First-principles data

the gas-phase abstraction Ti(N(CH3)2)4 + CH3 → Ti(CH3NCH2)(N(CH3)2)3 + CH4 | ωB97X-D3(BJ) | Hirshfeld stockholder charge on the first product's titanium atom 0.40 e | interatomic distance R(C-H) of the newly created bond in the second product 1.10 angstrom | Mayer's bond order for the new carbon-hydrogen bond in the second-listed product 1.00 | Hirshfeld atomic charge of C in the second reaction product -0.17 e